Simulation summary

## tetragonal RbNa2PS4 (I-42m, #121)
PBEsol results
bulk elastic modulus: 24 GPa